Calculated properties

| crystal | space group | system | theory | remark | result |
|---|---|---|---|---|---|
| Sc4CuAg3 | Im-3m | - | PET-OMAD-S (machine-learned potential) | - | ΔEf -0.27 eV per atom |
| Ta3NbV2C6 | P3m1, #156 | - | PET-OMAD-S (machine-learned potential) | - | modulus of rigidity (Hill average) 164.4 GPa; Hill Young's modulus EH 416.2 GPa; elastic stiffness constant C11 508.1 GPa; elastic stiffness constant C12 174.5 GPa; elastic stiffness constant C13 211.0 GPa; elastic stiffness constant C33 452.6 GPa |
| Ba2RuInO6 | Fm-3m | +0.5% biaxial strain in the (111) plane | PBEsol | not the ground state | largest atomic spin magnetic moment 1.619 Bohr magnetons; energy relative to the unstrained structure 0.574 meV/atom; average of the two in-plane principal stresses (tension taken as positive) 1.340 GPa |
| Y4Te3Se5 | Fmm2 | - | HSE06 | - | calculated VBM–CBM gap 0.00 eV |
| rhombohedral BiAlO3 | - | +2.4% biaxial strain in the (11-20) plane, other dimensions held | r2SCAN | without LO-TO splitting | highest optical phonon frequency at Γ 719 cm^-1 |
| Ca2Au2SeTeF2 | P4mm, #99 | - | HSE06 | - | electron effective mass 0.25 m₀ |
| Cd2LaZn3 | P6/mmm, #191 | - | LDA | - | density of states within about 0.2 eV of the Fermi energy 0.404 states/eV per atom |
| PbCdSn2Sb4 | I-4, #82 | - | PBEsol | - | lowest Γ-point phonon frequency excluding acoustic modes (imaginary reported as negative) 16.43 cm^-1 |